Calculated properties

At the r2SCAN+rVV10 level, a surface O atom (bonded to 2 Hf, and to Al of the adsorbate; 0.2 Å below the adsorbate-free surface's top heavy atom) beside the adsorbed product of the step O-H* + AlCl3 → O-AlCl2* + HCl on hydroxylated monoclinic HfO2(001), with 7.6 bridging OH per nm² (coverage 0.95 per nm²) (remark: the product may have lower forms) shows a shortest O–Hf bond of 2.04 Å, a max. O-Hf bond distance of 2.15 Å and an O(surface)-Al(adsorbate) bond distance of 1.81 Å.